DFT results

We ran r2SCAN on BaCuLaMnO6 (space group F-43m, #216) and found that its formation energy per atom is -2.33 eV per atom.